## SrCaCo4N4 in I422
r2SCAN meta-GGA results
remark: doubtful: the cell and its end members may not have kept one structure
mixing enthalpy with respect to I4/mcm SrCo2N2 and I4/mcm CaCo2N2: 5.856 meV atom⁻¹